Computed values

Within r²SCAN, orthorhombic Y<sub>5</sub>PtAg<sub>2</sub> (space group Pbam, #55) is found to have an average Bader charge of Y of 1.45 e, an average Bader charge of Pt of -3.00 e and an average Bader charge of Ag of -2.12 e.